Computed values

When CoNi3Ga4 (space group I4/mmm) is calculated with r²SCAN, the mean Bader basin volume (Co) is 11.9 Å³, the mean Bader basin volume (Ni) is 12.1 Å³ and the mean Bader basin volume (Ga) is 11.8 Å³.
We ran r²SCAN on Pt3CuBe2 (space group P4/mmm) and found that its interband ε2 (3 eV) is 13 and its interband ε2 (5 eV) is 5.8.
When MnN (space group F-43m) is calculated with r²SCAN, the bulk over shear modulus is 4.08, the longitudinal sound speed is 6.31 km/s, the transverse sound speed is 2.71 km/s, the mean sound speed is 3.07 km/s, the Debye temperature is 411 K and the minimum lattice thermal conductivity is 1.3 W/(m K).
We ran r²SCAN on Fe4Pt5Ag (space group P4/mmm) and found that its permittivity at 633 nm (ε1) is -0.79 and its permittivity at 633 nm (ε2) is 26.
When K2LiZnF6 (space group Fm-3m) is calculated with r²SCAN, the magnetisation is 0.093 T and the spin polarisation at Fermi level is -100 %.
We ran r2SCAN shifted to the HSE06 gap on ZrNF (space group P2_1/c) and found that its onset of direct absorption at 1 per μm is 3.76 eV, its theoretical onset above band gap is 0.47 eV, its onset of direct absorption at 10 per μm is 3.94 eV, its direct absorption at 589 nm is 0.00 per μm and its efficiency of an ideal solar cell 0.5 μm thick by direct absorption is 0.3 %.
We ran r²SCAN on Zr2Zn2Ga (space group P4/mbm) and found that its mean Bader basin volume (Zr) is 16.3 Å³, its mean Bader basin volume (Zn) is 17.9 Å³ and its mean Bader basin volume (Ga) is 20.9 Å³.
We ran r2SCAN+rVV10 on Rb6I2Br3 (space group C2/m) and found that its formation energy is -1.67 eV/atom.
When LiAlSi4O10 (space group P2/c) is calculated with r²SCAN, the elastic constant (C44) is 48.1 GPa, the elastic constant (C55) is 46.9 GPa, the elastic constant (C66) is 35.9 GPa, the elastic constant (C15) is -8.7 GPa, the elastic constant (C25) is 4.5 GPa and the elastic constant (C35) is 34.3 GPa.
When Ti2TaNi9 (space group P4/mmm) is calculated with r²SCAN, the plasma frequency is 2.89 eV, the rms Fermi velocity is 2.09 ×10⁵ m/s, the resistivity times mean free path is 14.6 ×10⁻¹⁶ Ω m², the lowest plasma frequency is 2.72 eV, the highest plasma frequency is 2.97 eV and the resistivity times mean free path along best axis is 13.4 ×10⁻¹⁶ Ω m².
When SrNi2V2O8 (space group I4_1cd) is calculated with r2SCAN+U, the formation energy is -2.29 eV/atom.
When Ti2PdAu (space group P4/mmm) is calculated with r²SCAN, the elastic constant (C11) is 188 GPa, the elastic constant (C12) is 125 GPa, the elastic constant (C13) is 139 GPa, the elastic constant (C33) is 236 GPa, the elastic constant (C44) is 89.4 GPa and the elastic constant (C66) is 77.0 GPa.
When RbKSnSe3 (space group P-1) is calculated with r2SCAN+rVV10, the electrons per atom (filled shells, Rb 4p) is 6.0, the band centre from the valence band top (filled shells, Rb 4p) is -10.11 eV, the electrons per atom (filled shells, K 3p) is 6.0, the band centre from the valence band top (filled shells, K 3p) is -12.96 eV, the electrons per atom (filled shells, Sn 5s) is 1.2 and the band centre from the valence band top (filled shells, Sn 5s) is -7.49 eV.
When PdAuIn4 (space group P4/mmm) is calculated with r²SCAN, the colour CIELAB (L*) is 83, the colour CIELAB (a*) is 0.00, the colour CIELAB (b*) is -11 and the colour CIELAB (C*) is 11.
We ran r²SCAN on La2AuC2 (space group C2/c) and found that its theoretical band gap with spin-orbit coupling is 0.00 eV.
We ran r²SCAN on Mg2Pd5Pt (space group Pbam) and found that its states at the Fermi level is 0.88 per eV per atom.
When MgHfZr (space group P4/nmm) is calculated with r²SCAN (remark: metallic, and in good metals electrons carry most of the heat), the bulk over shear modulus is 1.90, the longitudinal sound speed is 4.12 km/s, the transverse sound speed is 2.29 km/s, the mean sound speed is 2.55 km/s, the Debye temperature is 269 K and the minimum lattice thermal conductivity is 0.61 W/(m K).
When LiAc3Ti2O9 (space group P-3m1) is calculated with r²SCAN, the electron mass (in the ab plane) is 1.4 m_e and the electron mass (along c) is 1.7 m_e.
We ran r²SCAN on WRhIr2 (space group Amm2) and found that its mean Bader basin volume (W) is 12.3 Å³, its mean Bader basin volume (Rh) is 13.8 Å³ and its mean Bader basin volume (Ir) is 15.6 Å³.
We ran r²SCAN on Hf8Rh2O (space group C2/m) and found that its states at Fermi level with spin-orbit coupling is 0.82 per eV per atom and its cohesive energy with spin-orbit coupling is 6.44 eV/atom.
We ran r²SCAN on Ti6PdAs2 (space group P-62m) and found that its electrons per atom (filled shells, As 4p) is 3.9 and its band centre from the Fermi level (filled shells, As 4p) is -4.14 eV.
When RbTlNpBr6 (space group P-31c) is calculated with r2SCAN+rVV10, the hole mass (in the ab plane) is 15 m_e and the hole mass (along c) is 2.5 m_e.
We ran r²SCAN on Ca2Cu3Ga2 (space group C2/m) and found that its elastic constant (C46) is 4.2 GPa.
When TmRu2 (space group P6_3/mmc) is calculated with r²SCAN, the hydrostatic bulk modulus is 187 GPa.
Measurements on Na2PtF6 (P321) find a refractive index of 1.469 (single crystal, middle principal value) and a refractive index of 1.448 (single crystal, least principal value). When Na2PtF6 (space group P4_2/mnm) is calculated with r2SCAN shifted to the HSE06 gap, the refractive index at 589 nm (across c) is 1.53 and the refractive index at 589 nm (along c) is 1.57.
When LaHoPdSe3 (space group P21/m) is calculated with r²SCAN, the electrons per atom (filled shells, La 5d) is 1.8, the electrons per atom (filled shells, La 4f) is 0.2, the band centre from the valence band top (filled shells, La 4f) is -2.13 eV, the electrons per atom (filled shells, Ho 5d) is 1.9, the electrons per atom (filled shells, Pd 4d) is 9.3 and the band centre from the valence band top (filled shells, Pd 4d) is -2.22 eV.
We ran r²SCAN on SrMn2Al9 (space group P6/mmm) and found that its volume is 18.3 Å³/atom.
We ran r²SCAN on NbWMo4 (space group C2/m) and found that its states at Fermi level with spin-orbit coupling is 0.47 per eV per atom.
We ran r²SCAN on BaCuAs2O7 (space group P2_1/c) and found that its formation energy is -1.73 eV/atom.
We ran HSE on LiSr3IrO6 (space group C2/c) and found that its sizes of the largest moments within atomic spheres (Ir) is 0.89 μB and its sizes of the largest moments within atomic spheres (O) is 0.17 μB.
When Y6PTe3Se2 (space group C2/m) is calculated with r2SCAN+rVV10, the states at the Fermi level per eV per atom of its element (Y 4d) is 0.66, the states at the Fermi level per eV per atom of its element (P 3p) is 0.033, the states at the Fermi level per eV per atom of its element (Te 5s) is 0.004, the states at the Fermi level per eV per atom of its element (Te 5p) is 0.068 and the states at the Fermi level per eV per atom of its element (Se 4p) is 0.044.
We ran r2SCAN+rVV10 on Cs2(SH)I (space group P21/m) and found that its volume is 34.2 Å³/atom.